Computed values

r2SCAN gives VNaI3 [P6_3/mmc] (remark: not the ground state) a V/N of 38 Å^3/atom. r2SCAN+D3(BJ)-ATM gives SrLa2ZnO5 [I4/mcm] a V/N of 15 Å^3/atom.